## β-Si3N4 (P63/m), vacancy of N, charge -2, spin 1/2, on the N site with 3 Si at a mean 1.74 Å, about Cs symmetry, nucleus: N with 3 Si at 1.73 to 1.74 Å, 3.4 Å from the atom with the most spin, mean of 2 alike
PBEsol on HSE06 geometries results
¹⁴N Fermi contact hyperfine constant: 2.78 MHz
axial part b of the ¹⁴N hyperfine interaction (A∥ = a_iso + 2b): 0.63 MHz
CQ(¹⁴N): -2.16 MHz
net spin within the atom's Voronoi cell: 0.019 electrons

## sinoite (Si₂N₂O), H interstitial defect next to an O-on-N antisite defect, charge +1, spin 1/2, about C1 symmetry, nucleus: N with 3 Si at 1.72 to 1.73 Å, 2.52 Å from the atom with the most spin
DD-PBE0 on HSE06 geometries results
remark: this charge is never the stable one
¹⁴N Fermi contact hyperfine constant: 6.55 MHz
axial part b of the ¹⁴N hyperfine interaction (A∥ = a_iso + 2b): 2.05 MHz
CQ(¹⁴N): -2.22 MHz
net spin within the atom's Voronoi cell: 0.033 electrons

## wurtzite GaN (P6₃mc), missing Ga atom next to a substitutional Ge impurity at the Ga site, charge +1, spin 3/2, about C1 symmetry, nucleus: N with 3 Ga at 1.93 to 1.94 Å, with the most spin
DD-PBE0 on HSE06 geometries results
remark: the ground state is unsure
¹⁴N Fermi contact hyperfine constant: 10.6 MHz
axial part b of the ¹⁴N hyperfine interaction (A∥ = a_iso + 2b): 12.8 MHz
CQ(¹⁴N): 4.24 MHz
net spin within the atom's Voronoi cell: 0.847 electrons

## wurtzite AlN, substitutional As impurity at the Al site, charge -3, spin 1/2, about C1 symmetry, nucleus: N with 4 Al at 1.86 to 1.94 Å, 3.17 Å from the atom with the most spin
DD-PBE0 on HSE06 geometries results
remark: this charge is never the stable one
¹⁴N Fermi contact hyperfine constant: 19.4 MHz
axial part b of the ¹⁴N hyperfine interaction (A∥ = a_iso + 2b): 1.89 MHz
CQ(¹⁴N): -0.19 MHz
net spin within the atom's Voronoi cell: 0.049 electrons